Calculated properties

According to r2SCAN+rVV10, chalcopyrite MgSiN2 (1 0 1) has an E_surf of 2.89 J m⁻².
At the r2SCAN+rVV10 level, monoclinic As2Te3 (1 0 0) shows an E_surf of 0.21 J m⁻².
At the r²SCAN level, GaMn3Y2 (0001) (#166) shows an E_surf of 1.35 J m⁻².
According to r²SCAN, Cr3VSi8 (1 0 0) (#123) has an E_surf of 1.85 J m⁻².
At the r²SCAN level, Pd5CoSi3 (1 3 1) (#38) shows an E_surf of 1.42 J m⁻².
At the r2SCAN+rVV10 level, GaSe (1 0 0) (#58) (remark: perhaps lowered by a distortion) shows an E_surf of 0.38 J m⁻².
According to r²SCAN, Ni24Mn3Ge5 (1 0 1) (#123) has an E_surf of 2.40 J m⁻².
According to r²SCAN, the (110) surface of PbBr2 (Fm-3m) has an E_surf of 0.16 J m⁻².